Q: What does PBE+D3(BJ) give for a sheet of Cd2ZnCl6 (space group C2/m) (1 layer)?
A: The mean electron mass is 0.46 m_e.

Task: estimate the PBE+D3(BJ) result for a 2D sheet of beta-V2O5 (space group P2_1/m, monoclinic) (N = 2 layers).
Answer: mean electron mass 0.70 m_e

Q: What does PBE+D3(BJ) give for a 2D sheet of Hf1 Pt2 S6 (space group C2/m, monoclinic) (1-layer-thick film)?
A: The mean electron mass is 0.81 m_e.

Q: What does rVV10 give for a 2D sheet of 2H-WTe2 (space group P6_3/mmc, hexagonal) (N = 4 layers)?
A: The mean electron mass is 0.47 m_e.

Task: estimate the r²SCAN+D3(BJ) result for ordered In0.5Ga0.5S (space group P6_3mc, hexagonal).
Answer: mean electron mass 0.20 m_e

Task: estimate the DFT (PBE) result for Ba2 Mo1 O8 Sr1 Ti1 (space group R3m, rhombohedral).
Answer: mean electron mass 3.40 m_e

Task: estimate the DFT (r2SCAN) result for Al4 In1 P3 Sb2 (space group Cm, monoclinic).
Answer: mean electron mass 0.37 m_e

Task: estimate the rev-vdW-DF2 result for a sheet of SnGeSSe (space group Pmc21) (1 layer).
Answer: mean electron mass 0.54 m_e

Q: What does PBE+D3(BJ) give for Al2 As2 Ga1 In1 Sb2 (space group Pmm2, orthorhombic) (remark: doubtful: the gap is so narrow that the bands may be inverted)?
A: The mean electron mass is 0.13 m_e.

Task: estimate the rev-vdW-DF2 result for a sheet of 1T-HfS2 (space group P-3m1) (1 layer).
Answer: mean electron mass 0.40 m_e

Q: What does DFT (r2SCAN) give for Hf1 Mg1 O5 Ti1 (space group C2/m, monoclinic) (remark: doubtful)?
A: The mean electron mass is 3.53 m_e.

Task: estimate the revPBE result for Mg2PCl (space group P-6m2).
Answer: mean electron mass 0.31 m_e